Calculations on Ca₀.₆Al₀.₄ glass with r²SCAN (remark: a learned potential made the glass) yield a harmonic lattice specific heat C_V at 500 K of 0.702 J/g·K and a harmonic lattice specific heat C_V at 600 K of 0.706 J/g·K. Calculations on amorphous Se₄₅As₃₀Te₂₅ with r²SCAN+rVV10 (remark: a learned potential made the glass) yield a harmonic lattice specific heat C_V at 100 K of 0.206 J/g·K, a harmonic lattice specific heat C_V at 150 K of 0.239 J/g·K, a harmonic lattice specific heat C_V at 200 K of 0.254 J/g·K, a harmonic lattice specific heat C_V at 250 K of 0.262 J/g·K, a harmonic lattice specific heat C_V at 300 K of 0.266 J/g·K and a harmonic lattice specific heat C_V at 400 K of 0.271 J/g·K. With r²SCAN+rVV10, we obtain for amorphous In95Ga5 oxide (remark: a learned potential made the glass) a harmonic lattice specific heat C_V at 500 K of 0.417 J/g·K and a harmonic lattice specific heat C_V at 600 K of 0.428 J/g·K. Calculations on Zr₆₅Au₁₃Ni₁₂Si₁₀ glass with r²SCAN (remark: a learned potential made the glass) yield a harmonic lattice specific heat C_V at 500 K of 0.258 J/g·K and a harmonic lattice specific heat C_V at 600 K of 0.260 J/g·K. Calculations on amorphous Se₆₄Ge₂₁Sn₁₅ with r²SCAN+rVV10 (remark: a learned potential made the glass) yield a harmonic lattice specific heat C_V at 100 K of 0.209 J/g·K, a harmonic lattice specific heat C_V at 150 K of 0.248 J/g·K, a harmonic lattice specific heat C_V at 200 K of 0.267 J/g·K, a harmonic lattice specific heat C_V at 250 K of 0.277 J/g·K, a harmonic lattice specific heat C_V at 300 K of 0.283 J/g·K and a harmonic lattice specific heat C_V at 400 K of 0.290 J/g·K. Calculations on Zr₆₀Ta₃₄Si₆ glass with r²SCAN (remark: a learned potential made the glass) yield a harmonic lattice specific heat C_V at 500 K of 0.208 J/g·K and a harmonic lattice specific heat C_V at 600 K of 0.209 J/g·K. With r²SCAN, we obtain for amorphous Ta51Ni49 (remark: a learned potential made the glass) a harmonic lattice specific heat C_V at 500 K of 0.202 J/g·K and a harmonic lattice specific heat C_V at 600 K of 0.203 J/g·K. Calculations on Fe₇₂B₁₆Hf₁₂ glass with r²SCAN (remark: a learned potential made the glass) yield a harmonic lattice specific heat C_V at 500 K of 0.375 J/g·K and a harmonic lattice specific heat C_V at 600 K of 0.380 J/g·K. With r²SCAN+rVV10, we obtain for amorphous Se₆₆Sb₁₉As₁₅ (remark: a learned potential made the glass) a harmonic lattice specific heat C_V at 100 K of 0.214 J/g·K, a harmonic lattice specific heat C_V at 150 K of 0.248 J/g·K, a harmonic lattice specific heat C_V at 200 K of 0.264 J/g·K, a harmonic lattice specific heat C_V at 250 K of 0.272 J/g·K, a harmonic lattice specific heat C_V at 300 K of 0.277 J/g·K and a harmonic lattice specific heat C_V at 400 K of 0.282 J/g·K. With r²SCAN, we obtain for amorphous Co80B11Si9 (remark: a learned potential made the glass; some cells are partly ordered) a harmonic lattice specific heat C_V at 500 K of 0.468 J/g·K and a harmonic lattice specific heat C_V at 600 K of 0.474 J/g·K. Calculations on amorphous C₀.₈₅Si₀.₁H₀.₀₅ (density 2.803 g/cm³) with r²SCAN+rVV10 (remark: a learned potential made the glass) yield a harmonic lattice specific heat C_V at 100 K of 0.108 J/g·K, a harmonic lattice specific heat C_V at 150 K of 0.248 J/g·K, a harmonic lattice specific heat C_V at 200 K of 0.407 J/g·K, a harmonic lattice specific heat C_V at 250 K of 0.570 J/g·K, a harmonic lattice specific heat C_V at 300 K of 0.725 J/g·K and a harmonic lattice specific heat C_V at 400 K of 0.992 J/g·K. With r²SCAN+rVV10, we obtain for amorphous Se₄₀Ge₂₉Te₁₇In₁₄ (remark: a learned potential made the glass) a harmonic lattice specific heat C_V at 500 K of 0.272 J/g·K and a harmonic lattice specific heat C_V at 600 K of 0.273 J/g·K. With r²SCAN, we obtain for Zr₆₄Si₃₆ glass (remark: a learned potential made the glass) a harmonic lattice specific heat C_V at 500 K of 0.352 J/g·K and a harmonic lattice specific heat C_V at 600 K of 0.356 J/g·K. Calculations on amorphous GeO₂-TiO₂-SiO₂-Ta₂O₅ (29.3 mol% TiO₂, 26.1 mol% SiO₂ and 8.7 mol% Ta₂O₅, balance GeO₂) with r²SCAN+rVV10 (remark: a learned potential made the glass) yield a harmonic lattice specific heat C_V at 100 K of 0.204 J/g·K, a harmonic lattice specific heat C_V at 150 K of 0.303 J/g·K, a harmonic lattice specific heat C_V at 200 K of 0.382 J/g·K, a harmonic lattice specific heat C_V at 250 K of 0.445 J/g·K, a harmonic lattice specific heat C_V at 300 K of 0.496 J/g·K and a harmonic lattice specific heat C_V at 400 K of 0.566 J/g·K. Calculations on amorphous Mo52W33B15 with r²SCAN (remark: a learned potential made the glass) yield a harmonic lattice specific heat C_V at 100 K of 0.127 J/g·K, a harmonic lattice specific heat C_V at 150 K of 0.161 J/g·K, a harmonic lattice specific heat C_V at 200 K of 0.180 J/g·K, a harmonic lattice specific heat C_V at 250 K of 0.191 J/g·K, a harmonic lattice specific heat C_V at 300 K of 0.199 J/g·K and a harmonic lattice specific heat C_V at 400 K of 0.207 J/g·K. Calculations on amorphous SiO₂-Al₂O₃-Li₂O-BaO (18.8 mol% Al₂O₃, 11 mol% Li₂O and 9.1 mol% BaO, balance SiO₂) with r²SCAN+rVV10 (remark: a learned potential made the glass) yield a harmonic lattice specific heat C_V at 100 K of 0.260 J/g·K, a harmonic lattice specific heat C_V at 150 K of 0.407 J/g·K, a harmonic lattice specific heat C_V at 200 K of 0.530 J/g·K, a harmonic lattice specific heat C_V at 250 K of 0.630 J/g·K, a harmonic lattice specific heat C_V at 300 K of 0.712 J/g·K and a harmonic lattice specific heat C_V at 400 K of 0.832 J/g·K. Calculations on amorphous S₆₅Ge₃₅ with r²SCAN+rVV10 (remark: a learned potential made the glass) yield a harmonic lattice specific heat C_V at 100 K of 0.273 J/g·K, a harmonic lattice specific heat C_V at 150 K of 0.362 J/g·K, a harmonic lattice specific heat C_V at 200 K of 0.419 J/g·K, a harmonic lattice specific heat C_V at 250 K of 0.454 J/g·K, a harmonic lattice specific heat C_V at 300 K of 0.476 J/g·K and a harmonic lattice specific heat C_V at 400 K of 0.502 J/g·K. Calculations on amorphous Al₂O₃-doped SiO₂ (13 mol% Al₂O₃) with r²SCAN+rVV10 (remark: a learned potential made the glass; the cells have voids) yield a harmonic lattice specific heat C_V at 100 K of 0.262 J/g·K, a harmonic lattice specific heat C_V at 150 K of 0.416 J/g·K, a harmonic lattice specific heat C_V at 200 K of 0.546 J/g·K, a harmonic lattice specific heat C_V at 250 K of 0.655 J/g·K, a harmonic lattice specific heat C_V at 300 K of 0.747 J/g·K and a harmonic lattice specific heat C_V at 400 K of 0.885 J/g·K. Calculations on amorphous Te₅₈Si₃₃As₉ with r²SCAN+rVV10 (remark: a learned potential made the glass) yield a harmonic lattice specific heat C_V at 100 K of 0.178 J/g·K, a harmonic lattice specific heat C_V at 150 K of 0.213 J/g·K, a harmonic lattice specific heat C_V at 200 K of 0.234 J/g·K, a harmonic lattice specific heat C_V at 250 K of 0.247 J/g·K, a harmonic lattice specific heat C_V at 300 K of 0.255 J/g·K and a harmonic lattice specific heat C_V at 400 K of 0.264 J/g·K. Calculations on amorphous B73H27 at 2.136 g/cm³ with r²SCAN+rVV10 (remark: a learned potential made the glass; the glass is under strong stress; the alloy has partly unmixed) yield a harmonic lattice specific heat C_V at 500 K of 1.94 J/g·K and a harmonic lattice specific heat C_V at 600 K of 2.16 J/g·K. With r²SCAN+rVV10, we obtain for amorphous In₂O₃-SnO₂-GeO₂-ZnO (25 mol% In₂O₃, 23.8 mol% GeO₂ and 15 mol% ZnO, balance SnO₂) (remark: a learned potential made the glass) a harmonic lattice specific heat C_V at 100 K of 0.175 J/g·K, a harmonic lattice specific heat C_V at 150 K of 0.254 J/g·K, a harmonic lattice specific heat C_V at 200 K of 0.316 J/g·K, a harmonic lattice specific heat C_V at 250 K of 0.362 J/g·K, a harmonic lattice specific heat C_V at 300 K of 0.395 J/g·K and a harmonic lattice specific heat C_V at 400 K of 0.439 J/g·K. With r²SCAN+rVV10, we obtain for amorphous Si₀.₅₈B₀.₄₂OxNy (N/(N+O) = 0.36) (remark: a learned potential made the glass) a harmonic lattice specific heat C_V at 100 K of 0.243 J/g·K, a harmonic lattice specific heat C_V at 150 K of 0.398 J/g·K, a harmonic lattice specific heat C_V at 200 K of 0.537 J/g·K, a harmonic lattice specific heat C_V at 250 K of 0.661 J/g·K, a harmonic lattice specific heat C_V at 300 K of 0.768 J/g·K and a harmonic lattice specific heat C_V at 400 K of 0.937 J/g·K. With r²SCAN, we obtain for Co₈₈Zr₁₂ glass (remark: a learned potential made the glass) a harmonic lattice specific heat C_V at 500 K of 0.387 J/g·K and a harmonic lattice specific heat C_V at 600 K of 0.390 J/g·K. With r²SCAN+rVV10, we obtain for amorphous Si₀.₉₂Mg₀.₀₈OxNy (N/(N+O) = 0.17) (remark: a learned potential made the glass) a harmonic lattice specific heat C_V at 500 K of 0.975 J/g·K and a harmonic lattice specific heat C_V at 600 K of 1.04 J/g·K.